Simulation summary

When the loss of one O atom from adsorbed CO2 to the Ru(10-15) surface, leaving CO* and O* is calculated with RPBE//rev-vdW-DF2, the activation barrier relative to the adsorbed reactant is 0.56 eV and the Ea,app (from the gas-phase reactant) is 0.37 eV.
When the surface reaction Si2H6_ads → SiH3SiH2_ads + H_ads on Mo(110) with 7.1 × 10¹⁴ cm⁻² of preadsorbed F (supercell area of 1.12 nm²) is calculated with r2SCAN+rVV10//rev-vdW-DF2 (remark: the same calculation in rev-vdW-DF2 missed its lab check on clean surfaces' barriers; the layer rearranges into a higher form than its reference, and a lower one may exist; an adsorbate has partly split; an adsorbed state may be short-lived; it may split as it lands; the barrier may be far too high, as the path may not begin at the reactant's lowest pose), the activation barrier relative to the adsorbed reactant is 0.29 eV.
We ran rev-vdW-DF2 on the surface reaction Rh(CH2CHCH2)3_ads → Rh(CH2CHCH2)2(CH2CHCH)_ads + H_ads on Rh(111) with 3.2 × 10¹⁴ cm⁻² of preadsorbed CH2CHCH2 (supercell area of 1.57 nm²) (remark: this method missed its lab check on clean surfaces' barriers) and found that its activation barrier relative to the adsorbed reactant is 0.95 eV and its Ea,app (from the gas-phase reactant) is 0.51 eV.